Computed values

When anatase TiO2 (I41/amd) with Sb on 6.25% of the Ti sites (1.8×10²¹ cm⁻³) (periodic array of neutral dopants, at the undoped r2SCAN lattice, no spin-orbit coupling) is calculated with r²SCAN (remark: not checked against measurements; the Fermi level is uncertain), the Fermi level above the conduction band edge is 0.432 eV. We ran TASK on r²SCAN geometries on diamond (Fd-3m) with As_C defects at a concentration of 1.4×10²¹ cm⁻³ (site fraction 0.781%) (periodic charge-neutral doping, pristine r2SCAN lattice constants, SOC not included) (remark: not checked against measurements) and found that its Fermi level above the conduction band edge is 0.294 eV. We ran r²SCAN on α-Ga₂O₃ (R-3c) with Sn at 3.12% of the Ga positions and a dopant density of 1.3 × 10²¹ /cm³ (periodic charge-neutral doping, pristine r2SCAN lattice constants, SOC not included) (remark: not checked against measurements) and found that its Fermi level above the conduction band edge is 1.251 eV. We ran TASK on r²SCAN geometries on Se-doped GaAlAs₂ (P-4m2, 3.12% of As sites substituted, 6.8×10²⁰ cm⁻³) (long-range-ordered alloy, regularly spaced neutral dopants, constrained to the pristine r2SCAN cell, no SO coupling) (remark: not checked against measurements; the sampled k-points may miss some valleys) and found that its Fermi level above the conduction band edge (undoped host with as many electrons in jellium) is 0.459 eV. We ran LAK on r²SCAN geometries on Br-substituted In₂O₃ (Ia-3, 4.17% of the O sublattice, dopant concentration 1.9×10²¹ cm⁻³) (periodic charge-neutral doping, pristine r2SCAN lattice constants, SOC not included) (remark: not checked against measurements) and found that its Fermi level above the conduction band edge (undoped host with as many electrons in jellium) is 1.660 eV.